Computed values

According to HSE06, Zn$_2$GaSe$_3$Br in P1 has a calculated smallest direct gap of 2.78 eV.